Computed values

With MACE-MPA-0 (machine-learned potential), we obtain for a neutral Sn-site vacancy in ordered Sn0.125Si0.875 (R3) (32-atom cell, Si-rich) a formation energy of 2.89 eV.
With rev-vdW-DF2, we obtain for a neutral Ge vacancy (site 3 of 4) in SnGe4STe4 (Cm) (30-atom cell, from the pure elements) (remark: doubtful: it includes the strain energy of another functional's geometry) a formation energy of 1.17 eV.
With GGA-PBE, we obtain for a neutral As-site vacancy in As2GeK2 (Ibam) (30-atom cell, from the pure elements) a formation energy of 1.40 eV.
Calculations on a neutral Ti-on-Hf antisite in CHfN3Ti3 (P4/mmm) (32-atom cell, from the pure elements) with MACE-MPA-0 (machine-learned potential) yield a formation energy of 0.01 eV.
Calculations on a neutral As-site vacancy (site 1 of 5) in As5Ga6Sb (P1) (24-atom cell, from the pure elements) with r²SCAN yield a formation energy of 3.13 eV.
With PET-OMAD-S (machine-learned potential), we obtain for a neutral Ta-on-W antisite in SSe3TaW (P3m1) (24-atom cell, from the pure elements) (remark: doubtful: it includes the strain energy of another functional's geometry) a formation energy of -1.08 eV.
With GGA-PBE, we obtain for a neutral Sc-site vacancy (site 2 of 2) in ordered Sc0.8Al0.2N (R-3m) (40-atom cell, from the pure elements) a formation energy of 9.29 eV.
Calculations on a neutral Ga-site vacancy in ordered In0.5Ga0.5Se (R3m) (28-atom cell, from the pure elements) with PBE+D3 (remark: doubtful: it includes the strain energy of another functional's geometry) yield a formation energy of 1.98 eV.
Calculations on a neutral In-site vacancy in InN3Sc2 (Immm) (30-atom cell, from the pure elements) with PET-OMat-S (machine-learned potential) yield a formation energy of 4.19 eV.
Calculations on a neutral Zn vacancy in ZnO (F-43m) (32-atom cell, O-rich) with LDA (remark: doubtful: it includes the strain energy of another functional's geometry) yield a formation energy of 2.88 eV.
With MACE-MPA-0 (machine-learned potential), we obtain for a neutral In-on-Sb antisite (next to 4 In) in GaIn2Sb3 (P3m1) (24-atom cell, from the pure elements) a formation energy of 0.88 eV.
Calculations on a neutral Sc-on-Hf antisite (site 2 of 3) in Al12Hf3Sc (P4mm) (32-atom cell, from the pure elements) with PET-OMAD-S (machine-learned potential) yield a formation energy of -0.17 eV.
With GGA-PBE, we obtain for a neutral Ge-on-Si antisite in CGeSi2 (P-4m2) (under -1% of biaxial strain in the (001) plane (on the ordered crystal's own axes), 32-atom cell, from the pure elements) a formation energy of 0.56 eV.
Calculations on a neutral Nb-site vacancy in δ-niobium dihydride (48-atom cell, Nb-rich) with LDA (remark: doubtful: it includes the strain energy of another functional's geometry) yield a formation energy of 2.16 eV.
With LAK, we obtain for a neutral Zr vacancy in ZrSiO (P4/nmm) (24-atom cell, from the pure elements) (remark: doubtful: it includes the strain energy of another functional's geometry) a formation energy of 3.06 eV.
With GGA-PBEsol, we obtain for a neutral O interstitial in NbO4V (Imm2) (24-atom cell, from the pure elements) a formation energy of -1.21 eV.
With MACE-MPA-0 (machine-learned potential), we obtain for a neutral Al interstitial in layered hexagonal aluminium nitride (48-atom cell, N-rich) (remark: doubtful) a formation energy of 6.89 eV.
With GGA-PBEsol, we obtain for a neutral Ge vacancy (next to 1 Ge and 3 Si) in Ge2Si3 (P-1) (30-atom cell, Ge-rich) (remark: doubtful) a formation energy of 3.21 eV.
Calculations on neutral B at an interstitial site in HfN4TiZr2 (R3m) (32-atom cell, from the pure elements) with r²SCAN yield a formation energy of 4.85 eV.
With optB86b-vdW, we obtain for neutral Cu at an interstitial site in fluorite calcium difluoride (24-atom cell, Ca-rich) (remark: doubtful: it includes the strain energy of another functional's geometry) a formation energy of 5.42 eV.
With MACE-MPA-0+D3(BJ) (machine-learned potential), we obtain for a neutral S-on-Se antisite (site 3 of 3) in In4Se3S (P3m1) (32-atom cell, from the pure elements) a formation energy of -0.18 eV.
With PET-OMat-S (machine-learned potential), we obtain for a neutral Ru vacancy in YRu2Si2 (I4/mmm) (25-atom cell, from the pure elements) a formation energy of 2.42 eV.
Calculations on neutral C at an interstitial site in La2MoN4Ti (P-6m2) (32-atom cell, from the pure elements) with r²SCAN (remark: doubtful: it includes the strain energy of another functional's geometry) yield a formation energy of 3.53 eV.
Calculations on a neutral P-site vacancy (next to 1 Al and 3 In) in AlGa2In2P5 (Cm) (30-atom cell, from the pure elements) with GGA-PBE yield a formation energy of 2.30 eV.